First-principles data

Ga1 Pd5 Te1 [P4/mmm] by r²SCAN → colour CIELAB (L*) 84, colour CIELAB (a*) 3, colour CIELAB (b*) 5, colour CIELAB (C*) 5